First-principles data

## Pt2Au2Mg3Ag [R-3m]
r2SCAN results
energy relative to the composition-weighted average of PtAuAg$_{2}$ and PtAuMg$_{2}$ in their R$\bar{3}$m forms: -22.56 meV atom⁻¹

## PtAuMgAg [P2/m]
WC results
remark: doubtful: it includes the strain energy of another functional's geometry
energy relative to the composition-weighted average of PtAuAg$_{2}$ and PtAuMg$_{2}$ in their R$\bar{3}$m forms: -73.55 meV atom⁻¹